Calculated properties

Task: estimate the RPBE result for a stepped Ir(100) surface with a single Rh adatom at a close-packed step (remark: the same calculation in r2SCAN+rVV10 missed its lab check on barriers).
Answer: activation energy for adatom hopping on the upper terrace 0.913 eV, energy barrier for hops parallel to the step, at its lower edge 0.816 eV, activation energy for hopping down over the step edge, starting at the upper edge 1.207 eV, step-edge (Ehrlich–Schwoebel) barrier for interlayer hopping, descent saddle minus terrace saddle 0.256 eV, activation energy for step descent via the exchange mechanism, starting at the upper edge 1.438 eV and Ehrlich–Schwoebel barrier for exchange (step-descent saddle energy minus terrace saddle energy) 0.487 eV

Q: What does r2SCAN+rVV10 give for a lone Co adatom at an A-type step edge on the Co(0001) surface (remark: this method missed its lab check on barriers)?
A: The activation energy for adatom hopping on the upper terrace is 0.058 eV, the energy barrier for hops parallel to the step, at its lower edge is 0.216 eV, the activation energy for hopping down over the step edge, starting at the upper edge is 0.750 eV, the step-edge (Ehrlich–Schwoebel) barrier for interlayer hopping, descent saddle minus terrace saddle is 0.927 eV, the activation energy for step descent via the exchange mechanism, starting at the upper edge is 0.246 eV and the Ehrlich–Schwoebel barrier for exchange (step-descent saddle energy minus terrace saddle energy) is 0.423 eV.

Q: What does PBEsol give for a single Mo adatom at a close-packed step on Mo(110) with Bi in every other edge site (remark: the same calculation in r2SCAN+rVV10 missed its lab check on barriers; the adatom is metastable, as it's lower once it enters or rearranges the surface; the added element's arrangement is assumed)?
A: The activation energy for adatom hopping on the upper terrace is 0.562 eV, the energy barrier for hops parallel to the step, at its lower edge is 0.797 eV, the activation energy for hopping down over the step edge, starting at the upper edge is 2.406 eV, the step-edge (Ehrlich–Schwoebel) barrier for interlayer hopping, descent saddle minus terrace saddle is 2.756 eV, the activation energy for step descent via the exchange mechanism, starting at the upper edge is 0.422 eV and the Ehrlich–Schwoebel barrier for exchange (step-descent saddle energy minus terrace saddle energy) is 0.771 eV.

Task: estimate the RPBE result for a lone Al adatom at a square-microfaceted A step on Ru(0001) (remark: the same calculation in r2SCAN+rVV10 missed its lab check on barriers).
Answer: activation energy for adatom hopping on the upper terrace 0.182 eV, energy barrier for hops parallel to the step, at its lower edge 0.628 eV, activation energy for hopping down over the step edge, starting at the upper edge 0.293 eV, step-edge (Ehrlich–Schwoebel) barrier for interlayer hopping, descent saddle minus terrace saddle 0.328 eV, activation energy for step descent via the exchange mechanism, starting at the upper edge 0.457 eV and Ehrlich–Schwoebel barrier for exchange (step-descent saddle energy minus terrace saddle energy) 0.492 eV

Q: What does RPBE give for a single Rh adatom at an A step (with a square microfacet), with Ni in every second site of its edge, of Rh(111) (remark: the same calculation in r2SCAN+rVV10 missed its lab check on barriers; the slab's magnetism may be an artefact; the added element's arrangement is assumed)?
A: The activation energy for adatom hopping on the upper terrace is 0.156 eV, the energy barrier for hops parallel to the step, at its lower edge is 0.756 eV, the activation energy for hopping down over the step edge, starting at the upper edge is 0.616 eV, the step-edge (Ehrlich–Schwoebel) barrier for interlayer hopping, descent saddle minus terrace saddle is 0.466 eV, the activation energy for step descent via the exchange mechanism, starting at the upper edge is 0.259 eV and the Ehrlich–Schwoebel barrier for exchange (step-descent saddle energy minus terrace saddle energy) is 0.108 eV.

Q: What does r2SCAN+rVV10 give for a single Ta adatom at a B step (with a triangular microfacet) of Cu(111) (remark: this method missed its lab check on barriers; the adatom is metastable, as it's lower once it enters or rearranges the surface; functionals disagree on its spin)?
A: The activation energy for adatom hopping on the upper terrace is 0.065 eV, the energy barrier for hops parallel to the step, at its lower edge is 0.327 eV, the activation energy for hopping down over the step edge, starting at the upper edge is 1.038 eV, the step-edge (Ehrlich–Schwoebel) barrier for interlayer hopping, descent saddle minus terrace saddle is 0.972 eV, the activation energy for step descent via the exchange mechanism, starting at the upper edge is 0.054 eV and the Ehrlich–Schwoebel barrier for exchange (step-descent saddle energy minus terrace saddle energy) is -0.011 eV.

Task: estimate the PBEsol result for W/W(110), single adatom at a close-packed step (remark: the same calculation in r2SCAN+rVV10 missed its lab check on barriers).
Answer: activation energy for adatom hopping on the upper terrace 0.988 eV, energy barrier for hops parallel to the step, at its lower edge 0.885 eV, activation energy for hopping down over the step edge, starting at the upper edge 2.256 eV, step-edge (Ehrlich–Schwoebel) barrier for interlayer hopping, descent saddle minus terrace saddle 1.740 eV, activation energy for step descent via the exchange mechanism, starting at the upper edge 1.204 eV and Ehrlich–Schwoebel barrier for exchange (step-descent saddle energy minus terrace saddle energy) 0.688 eV

Q: What does r2SCAN+rVV10 give for Ag/Ag(100), single adatom at a close-packed step (remark: this method missed its lab check on barriers)?
A: The activation energy for adatom hopping on the upper terrace is 0.514 eV, the energy barrier for hops parallel to the step, at its lower edge is 0.316 eV, the activation energy for hopping down over the step edge, starting at the upper edge is 0.716 eV, the step-edge (Ehrlich–Schwoebel) barrier for interlayer hopping, descent saddle minus terrace saddle is 0.267 eV, the activation energy for step descent via the exchange mechanism, starting at the upper edge is 0.509 eV and the Ehrlich–Schwoebel barrier for exchange (step-descent saddle energy minus terrace saddle energy) is 0.060 eV.

Q: What does RPBE give for a lone Co adatom at a square-microfaceted A step on Al(111) (remark: the same calculation in r2SCAN+rVV10 missed its lab check on barriers; the adatom is metastable, as it's lower once it enters or rearranges the surface)?
A: The activation energy for adatom hopping on the upper terrace is 0.182 eV, the energy barrier for hops parallel to the step, at its lower edge is 0.846 eV, the activation energy for hopping down over the step edge, starting at the upper edge is 0.805 eV, the step-edge (Ehrlich–Schwoebel) barrier for interlayer hopping, descent saddle minus terrace saddle is 0.623 eV, the activation energy for step descent via the exchange mechanism, starting at the upper edge is 0.209 eV and the Ehrlich–Schwoebel barrier for exchange (step-descent saddle energy minus terrace saddle energy) is 0.027 eV.

Q: What does PBEsol give for a single Pt adatom at a B step (with a triangular microfacet) of Pt(111) (remark: the same calculation in r2SCAN+rVV10 missed its lab check on barriers)?
A: The activation energy for adatom hopping on the upper terrace is 0.282 eV, the energy barrier for hops parallel to the step, at its lower edge is 0.768 eV, the activation energy for hopping down over the step edge, starting at the upper edge is 0.713 eV, the step-edge (Ehrlich–Schwoebel) barrier for interlayer hopping, descent saddle minus terrace saddle is 0.161 eV, the activation energy for step descent via the exchange mechanism, starting at the upper edge is 0.751 eV and the Ehrlich–Schwoebel barrier for exchange (step-descent saddle energy minus terrace saddle energy) is 0.199 eV.

Q: What does PBEsol give for a single W adatom at a B step (with a triangular microfacet) of Au(111) (remark: the same calculation in r2SCAN+rVV10 missed its lab check on barriers; it may sink or react before it hops)?
A: The activation energy for adatom hopping on the upper terrace is 0.137 eV.

Q: What does r2SCAN+rVV10 give for a lone Co adatom at a square-microfaceted A step on Ni(111) (remark: this method missed its lab check on barriers)?
A: The activation energy for adatom hopping on the upper terrace is 0.046 eV, the energy barrier for hops parallel to the step, at its lower edge is 0.435 eV, the activation energy for hopping down over the step edge, starting at the upper edge is 0.562 eV, the step-edge (Ehrlich–Schwoebel) barrier for interlayer hopping, descent saddle minus terrace saddle is 0.616 eV, the activation energy for step descent via the exchange mechanism, starting at the upper edge is 0.395 eV and the Ehrlich–Schwoebel barrier for exchange (step-descent saddle energy minus terrace saddle energy) is 0.449 eV.